Calculated properties

Formula	Symmetry	Case	Method	Remark	Result
SnZrO3	Amm2, no. 38	-0.5% equibiaxial strain in (010)	PBEsol	-	hole effective mass (harmonic mean over directions) 0.526 m₀; elastic strain energy 0.505 meV/atom; mean in-plane stress σ_∥ (positive = tensile) -0.878 GPa
Ag2Cu3Al5	Cm, no. 8	-	PBEsol	-	volume per atom 15.0 Å^3/atom
Sr2BiSbO2S3	P-1	P-1 order with 80% unlike pairs	MACE-MPA-0 (machine-learned potential)	-	heat of formation -1.61 eV per atom
Ru3Ni2Cu	P4mm, no. 99	using the Co3Ni2Cu cell parameters	PBEsol	-	N(E) within ~0.2 eV of E_F 1.017 states/eV per atom
In2GaSb3	C2/m, no. 12	C2/m atomic arrangement	PBEsol	-	volume per atom 26.0 Å^3/atom
CsCdP3O6	R3, no. 146	-	PBEsol	-	static ε_r 7.8
Mn5CoNi	R3m	-1% biaxial strain in the (0001) plane	PBEsol	-	volume per atom 10.1 Å^3/atom
C20H24N4O10	P-1	-	PBEsol+D3(BJ)	doubtful	hole effective mass (harmonic mean over directions) 4.075 m₀
SO2Cl2	Fdd2, no. 43	pressure: 2 GPa	r²SCAN+D3(BJ)	doubtful: it relaxed to a cell whose proportions differ from the given one's by over 8%	volume per atom 18.3 Å^3/atom
MoVGaC	P-3m1, no. 164	-	PBEsol	-	bulk modulus B 195 GPa
NaSr2Ca2B3N6	Fmmm	-	LMBJ	-	calculated VBM–CBM gap 3.56 eV
C5RuSe5	C2/c, no. 15	-	r2SCAN	-	m_e* 2.99 m₀
C4Se6	P2_1/c, no. 14	-	MGGAC	-	hole effective mass (harmonic mean over directions) 1.549 m₀
CrMnF6	R-3, no. 148	-	vdW-DF-cx	-	net spin moment 0.12 μB per atom
PtMo2Se4Te2	P-6m2, no. 187	-	rev-vdW-DF2	-	volume per atom 22.7 Å^3/atom
AgInS2	Amm2, no. 38	-	AM05	doubtful: it includes the strain energy of another functional's geometry	heat of formation -0.31 eV per atom
Ni3Sb4	C2/m	-	r2SCAN	-	ρ 8.437 g cm⁻³; mean NN distance 2.590 Å; lattice parameter a 12.31 Å; cell parameter along the b axis 4.012 Å; c lattice constant 5.476 Å; cell angle beta (conventional cell) 105.1 deg
C8H18N2Te4	C2/m, no. 12	pressure: 0.5 GPa	DD-RSH-CAM	-	calculated VBM–CBM gap 1.79 eV
Nb3Ni2	P6_3/mmc, no. 194	-	HSE06	-	calculated VBM–CBM gap 0.00 eV
karrooite (MgTi2O5)	Cmcm, no. 63	+1.6% equibiaxial strain in (010)	r2SCAN	-	distance from oxygen to the furthest atom in its first coordination sphere 2.212 Å; strain along the (010) plane normal -1.321 %
CsKAl2Pb2	P4mm, no. 99	-	HSE06	doubtful: it includes the strain energy of another functional's geometry	heat of formation -0.12 eV per atom
Y2HfTiZn12	P-6m2	-	r2SCAN	-	calculated VBM–CBM gap 0.00 eV
Ta4ReS10	Cm, no. 8	-	rVV10	-	N(E) within ~0.4 eV of E_F 0.428 states/eV per atom
MnFePtNi5	Amm2, no. 38	under uniaxial strain of +1% in the [100] direction	PBEsol	-	volume per atom 11.4 Å^3/atom
CaNiO2	P4/mmm	-	LDA (VWN)	-	net spin moment 0.11 μB per atom
Nb3Ni2AgAl15	Cm, no. 8	-	PBEsol	-	volume per atom 15.8 Å^3/atom
LaGe2BiO6	R-3m, no. 166	-	r2SCAN	-	volume per atom 18.6 Å^3/atom
Al8GaSi	P1, no. 1	-	GAM	-	volume per atom 14.9 Å^3/atom
PtSe	R-3m, no. 166	-	r²SCAN+rVV10	-	N(E) within ~0.2 eV of E_F 0.503 states/eV per atom; ⟨v_F⟩ 6.768 10⁵ m/s; Hill-averaged shear modulus G_H 30.33 GPa; VRH Young's modulus 79.65 GPa; c11 153.6 GPa; c12 75.63 GPa
C3H12AlN	R3m	at 2 GPa	HSE06+D3	-	calculated VBM–CBM gap 6.78 eV
ScMnGe	P-62m, no. 189	-	optPBE-vdW	-	N(E) within ~0.2 eV of E_F 0.546 states/eV per atom; spin polarisation of the electronic states near the Fermi level -28.51 %; largest single-site spin moment (m_max) 2.320 Bohr magnetons
MoNbS4	Pmmn, no. 59	-	r²SCAN+D3(BJ)	-	heat of formation -1.16 eV per atom